{"formula": "peroxide O-O dimer (self-trapped holes, defect charge +2) in amorphous Ga-Zn-O (1:2 Ga:Zn)", "case": "on atoms near (within a few Å of) an O site of the highest valence state, which started with Zn bonds of 1.89, 1.94, 1.96 and 1.97 Å", "xc": "HSE06 (relaxed in HSE06)", "remark": "a learned potential made the glass; not checked against measurements, and a related check on crystals missed; one site in one model", "effective electron correlation energy (U) [eV]": -0.32}
{"formula": "surface step MoF* + H* → Mo* + HF* on the Mo(110) surface", "xc": "rev-vdW-DF2", "remark": "this method puts whole depositions too far uphill", "reaction energy for separately adsorbed reactants and products [eV]": 1.84}
{"formula": "F⁻ production by DEA to gas-phase RuF2Cl with RuFCl as the neutral fragment", "xc": "B2GP-PLYP-D3(BJ)//ωB97X-D3(BJ)", "remark": "not checked against measurements", "thermodynamic threshold energy at 0 K [eV]": -0.02}
{"formula": "clean Ge(001)-2x1 with its in-plane lattice constant changed by −3.0%", "case": "neutral P atom on Ge's site, cell cross-section 1.20 nm² parallel to the surface", "xc": "r2SCAN+rVV10", "remark": "this method missed its lab check", "layer-9-to-layer-6 segregation energy, negative values favour segregation [eV]": -0.18}
{"formula": "amorphous SiO2", "case": "reaction Si-O + NH3 → Si-NH2 + H-O of one molecule with one Si-O bond, at one 1.63 Å bond picked for a low transition state, with the attacked Si bonded to 4 O, and the leaving O to 2 Si at an angle of 143° to the bond", "xc": "r2SCAN+rVV10", "remark": "barely checked against measurements; a learned potential made the glass; probably about 0.2 eV too low, to judge by coupled cluster on molecules", "TS energy (relative to the isolated molecule and bare glass) [eV]": 0.37}
{"formula": "Si(100)-(2×1), with one H on each dimer atom", "case": "reaction Si-H* + HfCl4 → Si-Cl* + HfHCl3 (ligand's swap with surface hydrogen), 1.18 nm² cell", "xc": "rev-vdW-DF2//r2SCAN+rVV10", "remark": "not checked against measurements", "transition-state energy relative to the adsorbed state [eV]": 1.10, "TS energy vs. separated reactants [eV]": 0.69, "reverse activation barrier measured from the adsorbed final state [eV]": 0.17, "overall energy barrier including desorption (largest rise from any state to a later one) [eV]": 1.52}
{"formula": "a-Si3N4 with 4.3 NH2/nm² and 4.3 NH/nm²", "case": "reaction [C4H7O2]* + Mo(CO)6 → [C4H7O2]Mo(CO)5* + CO at a full inhibitor layer of butanoic acid (bound by nPrCOOH + NH2* → C4H7O2* + NH3; 4.3 per nm²), less one molecule per cell,, 10 Pa gas pressure, 1.16 nm² cell", "xc": "transition-state theory on rev-vdW-DF2//r2SCAN+rVV10", "remark": "not checked against measurements; its edge-sharing tetrahedra may be unusually reactive; one patch of a glass that a learned potential made; the slab has a lower form; with estimated vibrations", "log10 of the net rate per site in s⁻¹ at 150 °C, ignoring competing reactions": -11.6, "log10 of the net rate per site in s⁻¹ at 250 °C, ignoring competing reactions": -9.5, "log10 of the net rate per site in s⁻¹ at 350 °C, ignoring competing reactions": -8.0}
{"formula": "diamond-cubic Ge", "sg": "Fd-3m", "case": "interstitial Zn, at the measured lattice, charge +2", "xc": "r²SCAN", "remark": "such values missed their lab check; one k-point can split like atoms by about 0.3 eV", "ΔE_B(Ge 2p) relative to the perfect crystal (initial state, mean of 4 atoms 2.6 Å from the defect centre) [eV]": 0.69, "ΔE_B(Ge 2p) relative to the perfect crystal (initial state, mean of 6 atoms 2.9 Å from the defect centre) [eV]": 0.62, "ΔE_B(Ge 2p) relative to the perfect crystal (initial state, mean of 5 atoms 4.7 Å from the defect centre) [eV]": 0.38}